| formula | system | method | remark | result |
|---|---|---|---|---|
| (100) slab of the tetragonal P42/nmc polymorph of Hf$_{0.5}$Zr$_{0.5}$O$_{2}$ between short-circuited Ru(0001) capacitor plates | 8 cation planes thick, ordered alloy, clamped to the polar phase's lattice, pseudocubic indices, fourfold axis in the plane along the polar phase's long axis, hcp Ru strained to fit the film, abrupt single-domain model, at the wider of its two interfaces | r2SCAN+rVV10 | not checked against measurements; the electrode is strained by up to 5.9%; the film reconstructed here | d(outermost film cations–first electrode plane) 2.82 Å; vertical buckling in the electrode's terminating layer at the interface 0.14 Å; QTAIM charge per unit area on the closer half of the electrode 0.55 e/nm²; avg. Bader charge, outermost film O -1.21 e; maximum protrusion of film oxygen beyond the film's outermost cations 1.30 Å |
| ferroelectric t-PbZr$_{0.5}$Ti$_{0.5}$O$_{3}$(001) (space group P4mm) between O-terminated IrO$_{2}$(101) electrodes in short circuit | 11 cation planes thick, ending in PbO, ordered alloy, rutile IrO2 strained to fit the film, single domain, at the interface that the polarization points toward | r2SCAN+rVV10 | not checked against measurements; the electrode is strained by up to 5.9%; an interface reacted | d(outermost film cations–first electrode plane) 1.71 Å; vertical buckling in the electrode's terminating layer at the interface 0.36 Å; QTAIM charge per unit area on the closer half of the electrode -2.90 e/nm²; avg. Bader charge, outermost film O -1.19 e; maximum protrusion of film oxygen beyond the film's outermost cations -0.07 Å |
| ferroelectric o-phase (Pca21) Hf$_{0.5}$Zr$_{0.5}$O$_{2}$ (001) layer between two grounded Mo (110) contacts | 8 cation planes thick, ordered alloy, bcc Mo strained to fit the film, single domain, polarization counted from cubic fluorite, with In in place of all the outermost cations and 1/2 O removed for each outermost cation at its top interface, polarized toward the top interface, at the interface that the polarization points toward | r2SCAN+rVV10 | not checked against measurements; an interface reacted | d(outermost film cations–first electrode plane) 2.53 Å; vertical buckling in the electrode's terminating layer at the interface 0.25 Å; QTAIM charge per unit area on the closer half of the electrode 3.19 e/nm²; avg. Bader charge, outermost film O -1.08 e; maximum protrusion of film oxygen beyond the film's outermost cations 1.34 Å |
| a shorted capacitor of polar (Pca21) HfO2 (001) between Ti-ended TiN(111) electrodes | 8 cation planes thick, rock-salt TiN strained to fit the film, abrupt single-domain model, polarization counted from cubic fluorite, with 1/2 O removed for each outermost cation at its top interface, polarized away from the top interface, at the interface that the polarization points away from | r2SCAN+rVV10 | not checked against measurements | d(outermost film cations–first electrode plane) 2.71 Å; vertical buckling in the electrode's terminating layer at the interface 0.09 Å; QTAIM charge per unit area on the closer half of the electrode 3.51 e/nm²; avg. Bader charge, outermost film O -1.41 e; maximum protrusion of film oxygen beyond the film's outermost cations 1.58 Å |
| short-circuited Ti(0001)/wurtzite ZnO(0001)/Ti(0001) capacitor | 8 cation planes thick, hcp Ti strained to fit the film, single domain, at the interface that the polarization points toward | r2SCAN+rVV10 | not checked against measurements; an electrode reconstructed; an interface reacted; the film reconstructed here | d(outermost film cations–first electrode plane) 2.77 Å; vertical buckling in the electrode's terminating layer at the interface 1.87 Å; QTAIM charge per unit area on the closer half of the electrode 17.78 e/nm²; avg. Bader charge, outermost film O -1.39 e; maximum protrusion of film oxygen beyond the film's outermost cations 2.94 Å |
| short-circuited Cr/PbZr$_{0.5}$Ti$_{0.5}$O$_{3}$/Cr heterostructure (tetragonal P4mm film, all layers (001)-oriented) | 16 cation planes thick, ending in (Zr,Ti)O2 below and PbO above, ordered alloy, bcc Cr strained to fit the film, abrupt single-domain model, polarized toward the top interface, at the interface that the polarization points away from | r2SCAN+rVV10 | not checked against measurements | d(outermost film cations–first electrode plane) 2.26 Å; vertical buckling in the electrode's terminating layer at the interface 0.02 Å; QTAIM charge per unit area on the closer half of the electrode 3.68 e/nm²; avg. Bader charge, outermost film O -1.26 e; maximum protrusion of film oxygen beyond the film's outermost cations 0.39 Å |
| V(110)/w-Al$_{0.75}$Sc$_{0.25}$N(0001)/V(110) capacitor in short circuit | 8 cation planes thick, ordered alloy with zigzag chains of the rarer cation, bcc V strained to fit the film, single domain, at the interface that the polarization points away from | r2SCAN+rVV10 | not checked against measurements; the electrode is strained by up to 5.3%; an interface reacted | d(outermost film cations–first electrode plane) 2.30 Å; vertical buckling in the electrode's terminating layer at the interface 0.50 Å; QTAIM charge per unit area on the closer half of the electrode 8.81 e/nm²; avg. Bader charge, outermost film N -1.99 e; maximum protrusion of film nitrogen beyond the film's outermost cations 3.30 Å |